Computed values

SOGGA11 gives orthorhombic MnTi₃La₂B₄ (C222, no. 21) a DOS within ~0.4 eV of E_F of 0.878 states/eV per atom.